Calculations on CdZn2BeS4 in I-42m with r²SCAN+rVV10 yield a ΔEf of -0.98 eV/atom. Calculations on SrCu16Be7SnSi7Te32 in P-42m with HSEsol yield a ΔEf of -0.28 eV/atom. Calculations on NaHg2InS4 in I-42m with r²SCAN yield a ΔEf of -0.63 eV/atom. With r²SCAN+rVV10, we obtain for ordered KSb0.5As0.5 in P21/c a ΔEf of -0.58 eV/atom. With r²SCAN, we obtain for Cd2Cr3IrS8 in P4332 a ΔEf of -0.90 eV/atom. Calculations on Ir2HgAl3 in P4/nmm with r²SCAN yield a ΔEf of -0.55 eV/atom. Calculations on half-Heusler LiBeN with r²SCAN yield a ΔEf of -0.83 eV/atom. Calculations on BaGeSi5N8 in Cm with HSE yield a ΔEf of -1.09 eV/atom. With r²SCAN, we obtain for inverse Heusler Fe2CoGe a ΔEf of -0.10 eV/atom. Calculations on Ge(SeO3)(TeO3) in P213 with r²SCAN+rVV10 yield a ΔEf of -1.27 eV/atom. Calculations on GdHf3Ti8O23Cl in P1 with r²SCAN yield a ΔEf of -3.39 eV/atom. With r²SCAN, we obtain for Hf6C5H in C2/m (no spin) a ΔEf of -1.01 eV/atom. Calculations on YHf4N6 in Cmcm with r²SCAN yield a ΔEf of -1.97 eV/atom. With HSE, we obtain for Ga4O5 in C2/c a ΔEf of -1.79 eV/atom. With r²SCAN+rVV10, we obtain for Na5Fe4(AsO4)5(SeO4) in I-4c2 a ΔEf of -1.63 eV/atom. With r²SCAN, we obtain for TiTa2W5In in P4/nmm a ΔEf of -0.09 eV/atom.